formula & case & method & remark & change in electron Schottky barrier height on polarization reversal (P away from minus toward the electrode) [eV] & effective screening length of the electrodes [Å] \\
\hline
shorted FeCAP made of (001)-oriented Pca21 Hf$_{0.5}$Zr$_{0.5}$O$_{2}$ and (111)-oriented, titanium-terminated TiN electrodes & 8 cation planes thick, ordered alloy, rock-salt TiN strained to fit the film, abrupt single-domain model, polarization counted from cubic fluorite, with W in place of the metal of the electrode's first plane at its top interface, at the top electrode & r2SCAN+rVV10 & this method missed its lab check; includes any change in the interface's bonding & -0.27 & -0.023 \\